GaN(0001) with an overlayer of Al2SiO5, added Cl atom (bonded to 1 Ga at 2.19 Å and 1 Al at 2.58 Å with an angle of 138°; 0.9 Å into the amorphous Al2SiO5 from the interface at the Ga face (0001) of GaN) at a Ga dangling bond (backed by three N) with added Cl (charge 0; 0.1 Å into the GaN from the interface at the Ga face (0001) of GaN) in a stack by DFT-HSE06 (remark: one small model of the interface; includes a wider rearrangement of the stack) => ground-state Cl partial charge from intrinsic atomic orbitals -0.17 e
SiO2 film on the Si(110) substrate, added Cl atom (bonded to 1 Si at 2.03 Å; 2.4 Å into the amorphous SiO2 from the interface) at a Si dangling bond (backed by two O and one Si) with added Cl (charge 0; 1.8 Å into the amorphous SiO2 from the interface) in a stack by DFT-HSE06 (remark: one small model of the interface) => ground-state Cl partial charge from intrinsic atomic orbitals -0.28 e